Computed values

ωB97M-V//ωB97X-D3(BJ) gives the gas-phase dissociation SO2Br⁻ → SO2⁻ + Br (remark: not checked against measurements) a fragmentation energy at 0 K of 2.93 eV.
DFT-r2SCAN predicts that C migration by the interstitial mechanism in wurtzite BeO (P63mc) (path: the lowest for long-range travel, charge -2) (remark: not checked against measurements) has a migration barrier of 1.55 eV.
r²SCAN + harmonic transition-state theory gives a regular Si-N bond near the interface of nitrided SiO2 on 4H-SiC(11-20) (0.8 Å into the 4H-SiC from interface 1, total charge 0, reaction: among the atoms of Si-N + HF, a step that breaks F-H and forms Si-F and N-H) (remark: one path at one site in one model; a more direct path may be much lower; only H's modes are counted; no tunnelling; not checked against measurements) a kH/kD for the forward reaction at 125 °C of 2.9, a kH/kD for the forward reaction at 400 °C of 2.1, a kH/kD for the reverse reaction at 125 °C of 3.5 and a kH/kD for the reverse reaction at 400 °C of 2.2.
DFT-HSE06 gives the Ti_i defect in monoclinic HfO2 (in its lowest form at each charge) (remark: the spin is unsure; the supercell may bias an open shell's anisotropy; not checked against measurements) a CTL (+3/+2) referenced to the valence band edge, cell volume changed hydrostatically by -1.5% of 3.182 eV, a CTL (+3/+2) referenced to the valence band edge, cell volume changed hydrostatically by +1.5% of 3.259 eV, a CTL (+3/+2) referenced to the valence band edge, -2% in-plane biaxial strain on (001) of 3.250 eV, a CTL (+3/+2) referenced to the valence band edge, +2% in-plane biaxial strain on (001) of 3.242 eV, a Fermi level above EV at which the stable charge state changes between +3 and +2, at -1% strain under uniaxial stress along [100] of 3.209 eV and a Fermi level above EV at which the stable charge state changes between +3 and +2, at +1% strain under uniaxial stress along [100] of 3.219 eV.